Calculated properties

NbAsO4 (Pnna) by DFT-HSE06 => HSE06 conduction-band complexity factor 1.8, HSE06 electron effective mass along the lightest direction 1.13 m_e, maximum eigenvalue of the electron effective mass tensor at the HSE06 level 1.49 m_e, smallest HSE06 direct gap between the first and second conduction bands near the band edge 0.00 eV, assured Fermi surface complexity factor for electrons from HSE06 1.8, assured HSE06 electron DOS effective mass 1.86 m_e
ilmenite-type ZnSnO3 (R-3) by DFT-HSE06 => HSE06 conduction-band complexity factor 1, HSE06 electron effective mass along the lightest direction 0.24 m_e, maximum eigenvalue of the electron effective mass tensor at the HSE06 level 0.25 m_e, assured Fermi surface complexity factor for electrons from HSE06 1, assured HSE06 electron DOS effective mass 0.24 m_e, minimum direct CB1–CB2 splitting near the CBM (HSE06, up to 5 eV) 4.07 eV